Simulation summary

- SiO<sub>2</sub> in a low-density amorphous state, one NH3 molecule, in the ring of 9 Si and 9 O forming one cell's limiting constriction, whose centre lies 2.58 Å from the nearest atom of the undistorted network, shortest contact 2.24 Å for H···O: r2SCAN on r2SCAN+rVV10 geometries (remark: not checked against measurements; the glass is a bond-switching model) activation energy of permeability (peak of the lowest-barrier path across the glass, gas-phase reference) 0.01 eV, diffusion activation energy E<sub>D</sub> (maximum along the most favourable pathway through the glass, measured from the most stable site) 0.66 eV